amorphous Si3N4, surface groups: 4.3 NH2/nm² + 4.3 NH/nm², full inhibitor layer of pivalic acid (bound by tBuCOOH + NH2* → C5H9O2* + NH3), 1.16 nm² supercell, coverage of 3.4 molecules/nm²; r2SCAN+rVV10 (remark: one patch of a glass that a learned potential made; the slab has a lower form); widest pinhole diameter upon removal of the most weakly adsorbed molecule: 4.2 Å; van der Waals surface coverage: 0.94; maximum opening diameter: 0.9 Å; average elevation of the molecules' outermost atoms above the surface: 4.2 Å
initially bare monoclinic HfO2(-111), after replacing 6.9 O per nm² by 2 Cl each, 1.31 nm² cell; r2SCAN+rVV10 (remark: a rebuilt layer, which a real surface needn't reach; from a provisional projection); average Cl–Hf ICOHP of added Cl bonded to 1 Hf: -5.92 eV; mean ICOBI per Cl–Hf bond, added Cl with 1 Hf neighbours: 1.07
the gas-phase dissociation Sn(CH2tBu)Cl3 → SnCl3 + CH2tBu; ωB97M-V//ωB97X-D3(BJ) (remark: not checked against measurements); BDE at 0 K: 2.91 eV
monoclinic ZrO2 (space group P21/c), As on Zr's site, charge -1; HSE06 hybrid DFT; separation between arsenic and its 4th closest neighboring oxygen atom: 2.55 Å; k_stretch(As–O) for the 4th nearest O: -1.1 eV/Å²; separation between arsenic and its 5th closest neighboring oxygen atom: 2.60 Å; k_stretch(As–O) for the 5th nearest O: -1.4 eV/Å²; separation between arsenic and its 6th closest neighboring oxygen atom: 2.62 Å; k_stretch(As–O) for the 6th nearest O: -1.0 eV/Å²
fluorine substituting for oxygen in amorphous indium gallium zinc oxide (In:Ga:Zn = 4:2:3), O site, d(O–In) = 2.09, 2.19, 2.24, 2.28 Å in the pristine structure; HSE06 (relaxed in HSE06) (remark: a learned potential made the glass; not checked against measurements; one site in one model); O-vacancy filling reaction energy vs. ½F2 (q_empty = +2, q_filled = +1, EF at CBM, favorable below zero): -4.18 eV
an isolated pair of neutral Si and Tl atoms, lowest electronic state found, the interaction energy over the bare nuclei's repulsion; scalar-relativistic r2SCAN (remark: not checked against measurements; lacks spin-orbit coupling, which matters here); interatomic screening function at 1.6 Å separation: 0.000954; interatomic screening function at 1.8 Å separation: 0.000351; interatomic screening function at 2 Å separation: 2.4e-05; interatomic screening function at 2.2 Å separation: -0.000195; interatomic screening function at 2.4 Å separation: -0.000314
chd ligand loss on Ir(211) (IrO(chd)* → IrO* + chd*), chd: 1,3-cyclohexadiene; optB88-vdW//rev-vdW-DF2 (remark: the same calculation in rev-vdW-DF2 missed its lab check; DFT didn't follow the whole path); ETS − EIS, with the adsorbed reactant as initial state: 0.10 eV
amorphous SiO2 with 4.1×10¹⁴ OH/cm², reaction O-H* + Hf(NMe2)4 → O-Hf(NMe2)3* + HNMe2 (Hf(NMe2)4 = tetrakis(dimethylamido)hafnium) at a full inhibitor layer of butyltrihydroxysilane (bound by Si(nBu)(OH)3 + H* → SiC4H11O2* + H2O; 2.8 per nm²), A = 1.45 nm², P = 10 Pa; transition-state theory on ωB97M-V//r2SCAN+rVV10 (remark: not checked against measurements; an unconfirmed saddle; one patch of a glass that a learned potential made; the slab has a lower form; with estimated vibrations); log10 of the rate constant from the adsorbed state in s⁻¹ at 250 °C: 2.6
gas-phase ion-pair formation e⁻ + SeH(tBu) → SeH⁻ + tBu⁺ + e⁻; ωB97M-V//ωB97X-D3(BJ) (remark: not checked against measurements); thermodynamic threshold (T = 0 K): 7.02 eV
ReBe2 (space group P63/mmc), r2SCAN structure; DFT (PBEsol); (ρ₀λ)_a, constant mean free path: 11.1 ×10⁻¹⁶ Ω m²; resistivity–mean free path product for transport along c, constant-λ approximation: 7.49 ×10⁻¹⁶ Ω m²; resistivity times electron mean free path (same λ for all states, from the directional mean of the conductivity): 9.56 ×10⁻¹⁶ Ω m²
Ga + I system (two neutral atoms in free space), zero of energy at infinitely separated atoms, lowest electronic state obtained; scalar-relativistic PBE0 (remark: not checked against measurements); interatomic potential at 1.3 Å: 49.02 eV; interatomic potential at 1.4 Å: 32.13 eV; interatomic potential at 1.5 Å: 20.67 eV; interatomic potential at 1.6 Å: 12.77 eV; interatomic potential at 1.8 Å: 3.530 eV; interatomic potential at 2 Å: -0.854 eV
beta-Ga2O3 (space group C2/m, monoclinic), hafnium incorporated on the gallium sublattice, lowest-energy configuration for each charge state; HSE06 hybrid DFT (remark: not checked against measurements); ΔV_rel (q = +1, EF = EV): 8.0 Å3; relaxation volume of the defect with charge +1, electron chemical potential at the CBM: 15.4 Å3; change in formation energy per unit tensile biaxial strain in the (001) plane for charge state +1 with the Fermi level at the valence band maximum: -127 meV/%; ∂E_form/∂ε for [100] uniaxial loading with free lateral relaxation, tensile strain positive, charge +1, Fermi energy at the VBM: -22 meV/%
amorphous In-Ga-Zn-O (In:Ga:Zn = 5:1:6), metal with a share of the trapped electrons at an O vacancy holding one H (charge -1; with two electrons trapped on metals); HSE06 ΔSCF on r2SCAN geometries (remark: not checked against measurements; a learned potential made the glass; most sites may ionize in a larger cell; some sites aren't minima in HSE06; some sites include a lasting rearrangement of the glass; most sites are probably less stable than at charge +1); 1-sigma scatter of the In 3d core-electron binding energy shift (ΔCEBE) across 14 sites where the atom concerned is indium: 0.26 eV
5-layer stack of WSe2 in AbA CaC AcA CaC AcA stacking, stacking notation starts at the bottom, capitals mark anions; DFT-LDA (remark: not checked against measurements); interlayer spacing between layers 1 and 2 from the bottom (nearest atomic planes): 3.084 Å; interlayer spacing between layers 2 and 3 from the bottom (nearest atomic planes): 3.075 Å; interlayer spacing between layers 3 and 4 from the bottom (nearest atomic planes): 3.075 Å; interlayer spacing between layers 4 and 5 from the bottom (nearest atomic planes): 3.067 Å
Al2O3 on the cation-terminated (001) face of In0.5Ga0.5As, O atom (bonded to 3 Al at 1.78 to 1.79 Å; 2.5 Å from the defect's centre; 5.7 Å into the amorphous Al2O3 from the interface) at an O vacancy (charge +2; 4.5 Å into the amorphous Al2O3 from the interface) in a stack; HSE06 ΔSCF (remark: atoms' shifts narrowly missed their lab check; one small model of the interface; the alloy is an ordered stand-in); ΔEB(O 1s) relative to the same atom in the defect-free system: 1.75 eV
interstitial Cl in amorphous InGaZnO4 (cooled at 3 K/ps), Fermi level at the conduction band minimum, against ½Cl2; DD-PBE0 (remark: a learned potential made the glass; not checked against measurements); site-to-site standard deviation of the formation energy in charge state -1: 0.35 eV
Ru(10-15) slab with a NH2 adsorbate layer, cell cross-section 1.35 nm^2; RPBE//rev-vdW-DF2 (remark: a forced packing, past saturation); adsorbate formation energy averaged over the layer, 16.2 nm⁻², with chemical potentials set by NH3(g) and H2(g): 0.76 eV
gas-phase dissociative ionization e⁻ + BF3(thf) → BF2(thf)⁺ + F + 2 e⁻, thf: tetrahydrofuran; r2SCAN-D4//ωB97X-D3(BJ) (remark: not checked against measurements); thermodynamic threshold (T = 0 K): 11.99 eV
4H-CSi, chromium incorporated on the silicon sublattice, 4H polytype, charge -1, spin 3/2, on the quasi-cubic site of Si, about Cs symmetry, nucleus: Cr with 4 C at 2.00 to 2.03 Å, part of the defect and with the most spin; r2SCAN on HSE06 geometries (remark: not checked against measurements); chromium-53 nuclear quadrupole coupling constant (NQCC): 28.9 MHz
wurtzite GaN, sodium incorporated on the gallium sublattice, charge 0, spin 1, about Cs symmetry, nucleus: N with 3 Ga at 1.94 to 1.96 Å and 1 Na at 2.25 Å, with the most spin, mean of 2 alike; DD-PBE0 on HSE06 geometries; ¹⁴N isotropic hyperfine coupling constant: 11.7 MHz; ¹⁴N anisotropic hyperfine constant b (A∥ = a + 2b): 17.3 MHz; e²Qq/h (¹⁴N): 3.71 MHz; atomic spin population (Voronoi partitioning): 0.734 electrons
amorphous In-Ga-Zn oxide (In:Ga:Zn = 2:2:1), In atom (bonded to 5 O at 2.09 to 2.21 Å), defect-free, quenched sample 2; HSE06 on r2SCAN geometries (remark: such values missed their lab check, which had only other elements; a learned potential made the glass); C_Q(¹¹⁵In): -169 MHz
MeOH adsorbed on a free monolayer of WS2, not dissociated, surface concentration 0.72E14 cm-2; HSE06-D3//r2SCAN+rVV10 (remark: not checked against measurements); adsorbate binding energy Eb (more negative = stronger binding): -0.28 eV
Si (space group Fd-3m), C on Si's site at the Lomer edge dislocation, Burgers vector 1/2⟨110⟩, line along ⟨110⟩, glide plane (001), core structure: 5/7 ring, one defect per 15.4 Å of line; r2SCAN meta-GGA (remark: this method missed its lab check; the crystal between the cell's cores is strongly sheared); Eb to the dislocation (q = 0, Eb > 0 attractive): 1.87 eV
MgO (space group Fm-3m), in shear on (111) along [11-2], other stresses relaxed; r2SCAN meta-GGA (remark: past the first instability in r2SCAN); relative volume change at 42% shear strain: 20.5 %; relative volume change at 45.5% shear strain: 23.7 %; relative volume change at 49% shear strain: 27.1 %
gas-phase dipolar dissociation e⁻ + IrF(CO) → IrF⁻ + CO⁺ + e⁻; ωB97M-V//ωB97X-D3(BJ) (remark: not checked against measurements); thermodynamic threshold (T = 0 K): 15.16 eV
uncovered (110) face of tungsten, surface W atom (bonded to 10 W, and to 2 C of the adsorbate; 0.1 Å above the adsorbate-free surface's top heavy atom) beside reacted thiophene (split into C4H4 (on W) and S (on W)), 0.88 nm⁻² coverage; r2SCAN ΔSCF on r2SCAN+rVV10 geometries (remark: its lab check passed, but had no case like this; other products may be lower); W 4f7/2 binding energy (referenced to the Fermi level, calibrated to one measured line): 31.26 eV; EB(W 4f7/2) − EB(substrate W 4f7/2): -0.13 eV; W 4f7/2 initial-state shift vs. the substrate line: 0.01 eV; ΔBE_final(W 4f7/2) vs. substrate peak: -0.14 eV
bare NiSi(010), in the setting Pnma, whose b is the shortest axis, O atom (bonded to Mo, and to Si of the surface) of intact adsorbed MoOCl4, coverage 0.89 per nm²; r2SCAN+rVV10 (remark: the thin slab distorts; the surface is metastable, as it has a lower form; at best metastable, as a reacted form is lower); d(O–Mo): 1.84 Å; interatomic distance of the O-Si bond (adsorbate to substrate): 1.67 Å; Δz above the uppermost heavy atom of the adsorbate-free surface: 1.5 Å
rutile TiO2 with 2 Er for Ti and 1 O vacancy in 12 formula units, lowest arrangement found, stress-free, space group Pm, the ideal rutile cell's axes a ≤ b; DFT (PBEsol) (remark: the same calculation in PBEsol on the r2SCAN+rVV10 structure missed its lab check; the rutile cell can't hold a distortion that may lower it; its symmetry isn't settled); aa component of the electronic dielectric tensor: 5.79; electronic dielectric constant ε∞ along b: 5.79; optical-frequency dielectric constant for E ∥ c: 6.45
wurtzite GaN with Be on 8.33% of the cation sites and Si on 8.33% of the cation sites, stress-free, one quasi-random Ga40Be4Si4N48 cell; DFT (PBEsol) (remark: the same calculation in r2SCAN+rVV10 missed its lab check); ordinary component of the high-frequency dielectric tensor, E ⊥ c: 5.66; extraordinary component of the high-frequency dielectric tensor, E ∥ c: 5.87
anatase (O2Ti), fluorine incorporated on the oxygen sublattice adjacent to magnesium incorporated on the titanium sublattice, net charge -1 e; r2SCAN meta-GGA (remark: such values missed their lab check); initial-state chemical shift of the O 1s binding energy with respect to the defect-free host, averaged over 2 atoms located 2.0 Å from the center of the defect: -0.29 eV; initial-state chemical shift of the O 1s binding energy with respect to the defect-free host, averaged over 2 atoms located 2.4 Å from the center of the defect: -0.45 eV; O 1s XPS binding energy shift from the pristine host (initial-state approximation, one atom 3.1 Å away from the defect center): -0.47 eV; initial-state chemical shift of the O 1s binding energy with respect to the defect-free host, averaged over 4 atoms located 3.2 Å from the center of the defect: -0.05 eV; O 1s XPS binding energy shift from the pristine host (initial-state approximation, one atom 3.9 Å away from the defect center): -0.12 eV
amorphous Ta2O5 with 4.7×10¹⁴ OH/cm², reaction O-[C4H12NSi]* + MoCl5 → O-MoCl4* + [C4H12NSi]Cl at a full inhibitor layer of bis(dimethylamino)dimethylsilane (bound by SiMe2(NMe2)2 + H* → SiC4H12N* + C2H7N; 3.1 per nm²), less one molecule per cell,, simulation cell cross-section 1.27 nm²; optB88-vdW//r2SCAN+rVV10 (remark: not checked against measurements; an unconfirmed saddle; one patch of a glass that a learned potential made; other bonds change too; the adsorbed precursor is ionized, so this holds only at about one per cell; the slab has a lower form); reaction barrier from the adsorbed state: 1.61 eV
CH2CHCCH adsorbed on the (110) facet of Al3Ta with Al as the terminating layer; r2SCAN+rVV10//rev-vdW-DF2 (remark: the same calculation in rev-vdW-DF2 missed its lab check on binding energies); harmonic ΔG_ads at 200 °C, 10 Pa: -0.76 eV; harmonic ΔG_ads at 300 °C, 10 Pa: -0.45 eV; harmonic ΔG_ads at 400 °C, 10 Pa: -0.14 eV